First-principles data

VRuCoAl in P4mm by mBEEF → energy of formation -0.62 eV/atom
SnIn2Se2Te2 in I-4m2 by WC (remark: doubtful: it includes the strain energy of another functional's geometry) → energy of formation -0.25 eV/atom
Ti₄NbCo₅ in P4/mmm, no. 123 by rMS-RPBEl (remark: doubtful: it includes the strain energy of another functional's geometry) → energy of formation -0.37 eV/atom
HfNiGe in P2₁/m, no. 11 by PET-OMat-S (machine-learned potential) → energy of formation -0.72 eV/atom
Cu6Hf2TiAs6 in P-31m by PBEsol → energy of formation -0.40 eV/atom
WPd₆Ga in P4/mmm, no. 123 by r2SCAN → energy of formation -0.24 eV/atom
TiMnCoSn in F4̄3m, no. 216 by r2SCAN → energy of formation -0.15 eV/atom
tetragonal diruthenium trisilicide by PBEsol → energy of formation -0.67 eV/atom
Y₂Pt₄MgGa in P3̄m1, no. 164 by r2SCAN → energy of formation -1.14 eV/atom
Y₃Co₂Si₃ in C2/m, no. 12 by r2SCAN → energy of formation -0.59 eV/atom
CuPo in F4̄3m, no. 216 by r2SCAN → energy of formation 0.16 eV/atom
Mn2Ta2CSi2 in I4/mmm by LDA → energy of formation -0.44 eV/atom
NaSrHfNbO6 in P42/mmc by MACE-MPA-0 (machine-learned potential) → energy of formation -3.04 eV/atom
Ti₆CrAl₅ in P2/m, no. 10 by WC (remark: doubtful: it includes the strain energy of another functional's geometry) → energy of formation -0.33 eV/atom
CaBi₂S₄ in I422, no. 97 by MACE-MPA-0 (machine-learned potential) → energy of formation -0.60 eV/atom
VW₂Se₄Te₂ in P3m1, no. 156 by LDA (remark: doubtful: it includes the strain energy of another functional's geometry) → energy of formation -0.45 eV/atom
MgMn₂Cl₆ in C2/m, no. 12 by MS-B86bl (remark: not the ground state; doubtful: it includes the strain energy of another functional's geometry) → energy of formation -1.39 eV/atom
CaLaSn4 in F-43m by PBEsol → energy of formation -0.48 eV/atom
AlB₃NP₃ in Pm, no. 6 by LDA (remark: doubtful: it includes the strain energy of another functional's geometry) → energy of formation -0.21 eV/atom
C3Si7 in Cm by r2SCAN → energy of formation 0.12 eV/atom
AgAuS in C2/c by r2SCAN+D4 (remark: doubtful: it includes the strain energy of another functional's geometry) → energy of formation -0.10 eV/atom
TiPt₂Al₄ in R3̄m, no. 166 by MACE-MPA-0 (machine-learned potential) → energy of formation -0.87 eV/atom
Y₅Cu₄Ga in P4/mmm, no. 123 by r2SCAN → energy of formation -0.33 eV/atom
Mg₂TaN₃ in C2/m, no. 12 by SevenNet-0 (machine-learned potential) → energy of formation -1.15 eV/atom
Sn₃PtS₆Se₂ in C2/m, no. 12 by rev-vdW-DF2 → energy of formation -0.46 eV/atom
Fe₃Co₄ in I4/mmm, no. 139 by PBEsol → energy of formation -0.01 eV/atom
C₆H₈N₂O₂Te in P2₁/c, no. 14 by HSE06+D3(BJ) (remark: doubtful: it includes the strain energy of another functional's geometry) → energy of formation -0.10 eV/atom
Mg₂LaTaO₆ in R3, no. 146 by r2SCAN → energy of formation -3.28 eV/atom
InSc3N4 in R3m by PET-OMAD-S (machine-learned potential) → energy of formation -1.30 eV/atom
MoTi₃S₆Se₂ in C2/m, no. 12 by PBEsol → energy of formation -1.09 eV/atom
Zn₂AlNS₂ in Cmc2₁, no. 36 by HSE06 → energy of formation -0.96 eV/atom
RuSi (ruthenium monosilicide) in P6₃/mmc, no. 194 by PET-OMat-S (machine-learned potential) → energy of formation -0.39 eV/atom; vs lab value: RuSi (phase not stated): formation enthalpy = -84.098 kJ/mol